{"compound": "MnAgTl₂Br₆", "space_group": "R3̄, No. 148", "method": "r²SCAN+U+rVV10", "calculated band gap Eg [eV]": 0.0}
{"compound": "KPbC₂O₆", "space_group": "C2/c, No. 15", "method": "r²SCAN", "450 nm reflectance [%]": 10, "550 nm reflectance [%]": 11, "633 nm reflectance [%]": 4, "650 nm reflectance [%]": 4}
{"compound": "MnZr₅Sb₂", "space_group": "I4/mcm, No. 140", "method": "r²SCAN", "Zr 4d PDOS at EF (states/eV/Zr atom)": 0.80, "Mn 3d PDOS at EF (states/eV/Mn atom)": 0.32, "Sb 5s PDOS at EF (states/eV/Sb atom)": 0.007, "Sb 5p PDOS at EF (states/eV/Sb atom)": 0.081}
{"compound": "C₉H₆BrClO", "space_group": "P2₁/c, No. 14", "method": "r²SCAN+rVV10", "b-axis hole effective mass [m₀]": 6.3, "hole effective mass mh* at 4° from [100] [m₀]": 7.2, "hole effective mass at 4 degrees from the direction perpendicular to the ab plane [m₀]": 20}